r2SCAN on HSE06 geometries predicts that a pair made of substitutional tungsten on the hafnium site and hydrogen in an interstitial position in monoclinic hafnia in No. 14 (charge +1, spin 1, about C1 symmetry, nucleus: Hf with 7 O at 2.04 to 2.25 Å, 3.36 Å from the atom with the most spin, the lower in isotropic coupling's size of 2 such) (remark: hardly checked against measurements for such a metal; the isotropic part lacks core polarization) has a Hf-177 isotropic HFCC of 6.64 MHz and an axial part (A∥ − A_iso)/2 of the ¹⁷⁷Hf hyperfine tensor of 0.24 MHz.

PBEsol on HSE06 geometries gives a pair made of a silicon-on-hafnium antisite and a vacant hafnium site in zircon-type hafnium orthosilicate (charge 0, spin 1, about C1 symmetry, nucleus: Hf with 8 O at 1.98 to 2.38 Å, 3.98 Å from the atom with the most spin) (remark: the isotropic part lacks core polarization) a Hf-177 isotropic HFCC of -6.38 MHz and an axial part (A∥ − A_iso)/2 of the ¹⁷⁷Hf hyperfine tensor of -0.24 MHz.

r2SCAN on HSE06 geometries gives a pair made of substitutional strontium on the hafnium site and substitutional titanium on the hafnium site in ordered Hf0.5Zr0.5O2 in No. 7 (polar orthorhombic phase, Hf and Zr in alternate (001) planes, charge -1, spin 1/2, about C1 symmetry, nucleus: Hf with 7 O at 2.03 to 2.27 Å, 2.08 Å from the atom with the most spin) (remark: this charge is never the stable one; the isotropic part lacks core polarization) a Hf-177 isotropic HFCC of -23.0 MHz and an axial part (A∥ − A_iso)/2 of the ¹⁷⁷Hf hyperfine tensor of 0.71 MHz.

PBEsol on HSE06 geometries predicts that a pair made of substitutional hafnium on the aluminum site and a vacant oxygen site in alpha-aluminum oxide (charge -1, spin 1, about C1 symmetry, nucleus: Hf with 5 O at 2.09 to 2.40 Å, part of the defect and with the most spin) (remark: hardly checked against measurements for such a metal; the ground state is unsure; the orbital term is left out, and may be large; the isotropic part lacks core polarization) has a Hf-177 isotropic HFCC of 11.1 MHz and an axial part (A∥ − A_iso)/2 of the ¹⁷⁷Hf hyperfine tensor of 1.45 MHz.